SiGe (space group F-43m) doped with 7.3×10²⁰ cm⁻³ V occupying 3.12% of the Ge sublattice, neutral dopants arranged periodically in an ordered alloy, fixed undoped r2SCAN cell, without spin-orbit interaction by HSE06 on r2SCAN geometries (remark: not checked against measurements) => centroid of the second-lowest majority-spin V d band in the conduction band, measured from the valence band maximum 1.87 eV, second-lowest majority-spin V d conduction-band level bottom above the VBM 1.87 eV, upper band edge of the 2nd-lowest V d level (majority spin) in the CB above the VB edge 1.87 eV, occupation of the second-lowest majority-spin V d level in the CB 0.0 %, share on V of the second-lowest majority-spin V d level in the conduction band 43 %